Calculated properties

HSE06 run on h-BN (space group P63/mmc), B on N's site, at the measured lattice, charge -1, spin 1/2, about C3v symmetry, nucleus: B with 3 N at 1.46 Å, 2.93 Å from the atom with the most spin, mean of 3 alike (remark: in a test radical the isotropic part was over 25% off the all-electron value) finished: smallest-magnitude ¹¹B A-tensor principal component = 0.40 MHz, intermediate-magnitude principal value of the ¹¹B hyperfine tensor = -0.94 MHz, ¹¹B principal hyperfine component Azz (largest in magnitude) = 2.31 MHz, core-polarization contribution to the ¹¹B isotropic hyperfine coupling constant = -1.68 MHz